Simulation summary

Within r²SCAN+rVV10, Fm-3m YB12(110) on P-4m2 InGaSb2(100) [zincblende (110)] (remark: this method failed a lab check: work of separation) is found to have an ideal work of separation of 1.55 J/m^2.
cubic SrHg (110) on a rhombohedral BaSiF₆ (11-20) substrate was studied in r²SCAN+rVV10 (remark: this method failed a lab check: work of separation), where its ideal work of separation equals 0.45 J/m^2.
Within r²SCAN+rVV10, tetragonal Cu₂S (100) on a rhombohedral NaInSe₂ (01-12) substrate is found to have an ideal work of separation of 0.59 J/m^2, a closest atomic contact across the interface of 2.33 Å and a dipole-induced potential shift at the interface of 0.45 eV.
Cmcm VB(001) on I23 Bi12SiO20(110) was studied in r²SCAN+rVV10 (remark: this method failed a lab check: work of separation), where its ideal work of separation equals 2.16 J/m^2.
the Pd (001)–KCl (001) interface was studied in r²SCAN+rVV10 (remark: this method failed a lab check: a work of adhesion's change between two substrates), where its ideal work of separation equals 0.60 J/m^2, its W_ad (capped at 2γ_metal) equals 0.60 J/m^2 and its wetting angle θ equals 136 degrees.
hexagonal WSe₂ (0001) on a monoclinic CaGa₄O₇ (20-1) substrate was studied in r²SCAN+rVV10, where its ideal work of separation equals 0.05 J/m^2, its closest atomic contact across the interface equals 2.65 Å and its dipole-induced potential shift at the interface equals -1.29 eV.
Within r²SCAN+rVV10, Nb(110) on LiF(001) (rock salt structure) (remark: this method failed a lab check: a work of adhesion's change between two substrates) is found to have an ideal work of separation of 0.35 J/m^2, a W_ad (capped at 2γ_metal) of 0.35 J/m^2 and a wetting angle θ of 149 degrees.
Within r²SCAN+rVV10, TaN (10-11) (P-62m) on a cubic SiGe (110) substrate (remark: this method failed a lab check: work of separation) is found to have an ideal work of separation of 2.44 J/m^2.
Within r²SCAN+rVV10, C2/c Y2MoO6(010) on P21/c TaON(100) is found to have an ideal work of separation of 2.49 J/m^2, a closest atomic contact across the interface of 1.90 Å and a dipole-induced potential shift at the interface of -0.64 eV.
Pmc21 AlInN2(010) [wurtzite (10-10)] on F-43m BN(100) was studied in r²SCAN+rVV10, where its ideal work of separation equals 2.50 J/m^2, its closest atomic contact across the interface equals 1.47 Å and its dipole-induced potential shift at the interface equals -1.42 eV.
Within r²SCAN+rVV10, monoclinic Ta₂Te₃ (20-1) on a cubic YH₂ (110) substrate is found to have an ideal work of separation of 1.20 J/m^2, a closest atomic contact across the interface of 2.97 Å and a contact potential V_c of 3.12 eV.
Within r²SCAN+rVV10, the Bi (0001)–Ta₂O₅ (111) interface (remark: this method failed a lab check: a work of adhesion's change between two substrates) is found to have an ideal work of separation of 0.33 J/m^2 and a W_ad (capped at 2γ_metal) of 0.33 J/m^2.
antifluorite Rh₂P (110) on a cubic ZrRu (110) substrate was studied in r²SCAN+rVV10, where its ideal work of separation equals 4.07 J/m^2, its closest atomic contact across the interface equals 2.46 Å and its contact potential V_c equals 0.59 eV.
Within r²SCAN+rVV10, orthorhombic perovskite BaTiO₃ (010) on an orthorhombic P₂O₅ (100) substrate is found to have an ideal work of separation of 1.18 J/m^2, a closest atomic contact across the interface of 1.50 Å and a dipole-induced potential shift at the interface of -2.17 eV.
Within r²SCAN+rVV10, the In (101)–B-terminated HfB₂ (0001) interface is found to have an ideal work of separation of 2.44 J/m^2, a W_ad (capped at 2γ_metal) of 1.03 J/m^2, a wetting angle θ of 0 degrees and an interlayer distance at the interface of 2.25 Å.
cubic RhSi (110) on a cubic LiBr (110) substrate was studied in r²SCAN+rVV10 (remark: this method failed a lab check: work of separation), where its ideal work of separation equals 0.34 J/m^2.
Within r²SCAN+rVV10, hexagonal WSe₂ (0001) on a rhombohedral Ba₃As₂O₈ (0001) substrate is found to have an ideal work of separation of 0.32 J/m^2, a closest atomic contact across the interface of 3.59 Å and a dipole-induced potential shift at the interface of 0.32 eV.
orthorhombic YGe (001) on a monoclinic La₂Si₂O₇ (001) substrate was studied in r²SCAN+rVV10 (remark: this method failed a lab check: work of separation), where its ideal work of separation equals 1.11 J/m^2.
Within r²SCAN+rVV10, cubic Pd₁₃Te₃ (100) on a tetragonal Sr₂ZnN₂ (001) substrate (remark: this method failed a lab check: work of separation) is found to have an ideal work of separation of 1.55 J/m^2.
Within r²SCAN+rVV10, cubic Mo₃Ge (100) on a rhombohedral NiTiO₃ (10-11) substrate (remark: this method failed a lab check: work of separation) is found to have an ideal work of separation of 2.43 J/m^2.
cubic ZrO₂ (110) on a cubic spinel ZnAl₂S₄ (110) substrate was studied in r²SCAN+rVV10, where its ideal work of separation equals 0.97 J/m^2, its closest atomic contact across the interface equals 1.69 Å and its dipole-induced potential shift at the interface equals -0.29 eV.
cubic antiperovskite Sr₃BiN (100) on an orthorhombic MgTi₂O₅ (110) substrate was studied in r²SCAN+rVV10, where its ideal work of separation equals 1.84 J/m^2, its closest atomic contact across the interface equals 1.75 Å and its dipole-induced potential shift at the interface equals -1.58 eV.
Within r²SCAN+rVV10, P63/mmc PtSn(10-10) on Fm-3m Pb(110) is found to have an ideal work of separation of 1.27 J/m^2, a closest atomic contact across the interface of 2.85 Å and a contact potential V_c of 0.63 eV.
cubic TiN (100) on a hexagonal InN (11-20) substrate was studied in r²SCAN+rVV10 (remark: this method failed a lab check: work of separation), where its ideal work of separation equals 2.12 J/m^2.